{"compound": "freestanding Hf₀.₅Zr₀.₅O₂ membrane with (101) faces and 6 cation layers, derived from the tetragonal P42/nmc polymorph", "system": "indexed on a 3.6 × 3.6 × 5.2 Å cell, Hf and Zr in alternate planes, bare, doped with 1 La for Hf and 1 interstitial H per 45 Å² cell, dopants in the second cation layer", "method": "PBEsol on r2SCAN+rVV10 geometries", "remark": "the same calculation in r2SCAN+rVV10 missed its lab check; the doped film is only metastable; the doped film is only metastable with the dopants in the middle", "segregation energy from the film's middle (negative if favorable) [eV per La]": -0.437}
{"compound": "freestanding HfO₂ membrane with (101) faces and 6 cation layers, derived from the tetragonal P42/nmc polymorph", "system": "indexed using lattice constants 3.6 × 3.6 × 5.2 Å, uncoated, 1 V_O and 2 Hf-site La per lateral cell of 45 Å², dopants confined to the outermost cation plane", "method": "r2SCAN+rVV10", "remark": "this method missed its lab check; the doped film is only metastable; includes the doped film's leaving its phase with the dopants in the middle", "segregation energy from the film's middle (negative if favorable) [eV per La]": -0.635}